DFT results

Formula, Symmetry, System, Method, Remark, Result
A15 V3Au, Pm-3n, +2.4% biaxial strain in the (001) plane, DFT (r2SCAN), -, ρ 9.913 g cm⁻³; average distance from each atom to its closest neighbor 2.479 angstrom; minimum first-shell distance around V 2.385 angstrom; largest V–ligand distance in the first coordination shell 3.030 angstrom; out-of-plane strain normal to (001) -1.430 %
WMoO6, #160, -, AM05, -, lowest zone-centre optic mode frequency (negative when imaginary) 24.15 cm-1
In3Ga2AsSb4, Imm2, -, PET-MAD-S 1.6 (machine-learned potential), -, ΔEf -0.25 eV atom⁻¹
SnGeS4, #65, -, DFT-PBEsol, -, V/N 21.3 Å³ per atom
BaSrSnO4, #63, -, TASK, -, calculated minimum vertical band gap 4.480 eV
Sn6SiO8, #216, -, hybrid DFT (HSE06), -, E_onset (α = 10 μm⁻¹) 3.782 eV; optical reflectivity at a wavelength of 589 nm 15.02 %; index of refraction n for 589 nm light 2.266; k (589 nm) 0.000; index of refraction n for 193 nm light 1.526; k (193 nm) 1.382
RbLiWO4, #82, -, PET-OMAD-S (machine-learned potential), -, isotropic shear modulus μ (Hill approximation) 11.00 GPa; Hill-averaged Young's modulus 27.85 GPa; C11 48.69 GPa; C12 13.49 GPa; C13 12.40 GPa; C33 20.63 GPa
Sc6AlN7, #139, -, DFT-PBEsol, -, ΔEf -1.92 eV atom⁻¹
InGa3P4, #156, -3.6% biaxial strain in the (10-10) plane, r²SCAN+D3(BJ), -, calculated minimum vertical band gap 0.813 eV
A15 Ta3Si, #223, -, AM05, -, density of states N(E) averaged over approximately EF ± 0.4 eV 0.916 states/eV per atom
Ba2H2BrI, P4mm, -, DFT (r2SCAN), -, calculated bandgap 3.44 eV
In2SnSb, R3m, -, vdW-DF-cx, doubtful: it includes the strain energy of another functional's geometry, ΔEf 0.06 eV atom⁻¹